crystal & symmetry & case & method & remark & result \\
\hline
Ca$_{6}$GeO$_{8}$ & Fm$\bar{3}$m & - & r2SCAN+D3(BJ)-ATM & doubtful: it includes the strain energy of another functional's geometry & energy of formation -3.01 eV per atom \\
SnAgAu$_{2}$ & P4/mmm & - & vdW-DF3-opt2 & - & density of states within about 0.2 eV of the Fermi level 0.274 states/eV per atom; mean Fermi velocity 10.13 10⁵ m/s \\
ordered AgInZrTe$_{1.5}$Se$_{1.5}$ & Pm & - & PET-MAD-S 1.6 (machine-learned potential) & - & shear modulus (Hill average) 13.94 GPa; Young's modulus (Hill average) 36.31 GPa; highest zone-centre vibration of the computed cell 228.2 cm⁻¹; energy of mixing from AgInZrTe3 and AgInZrSe3 in the P21/m structure 24.61 meV/atom; Poisson's ratio (Hill average) 0.303; longitudinal speed of sound in a polycrystal 2.834 km/s \\
Cd$_{2}$KCsSPo$_{2}$ & Cm & biaxially strained by +3.6% in the (001) plane & DFT (PBEsol) & - & lowest optical phonon at the zone centre (negative if imaginary) 38.84 cm⁻¹ \\